Computed values

- Sc2S3 (Fddd): r²SCAN+rVV10 average volume per atom 21.1 Å³/atom
- chalcopyrite cadmium tin diarsenide (No. 122): r²SCAN+rVV10 average volume per atom 28.0 Å³/atom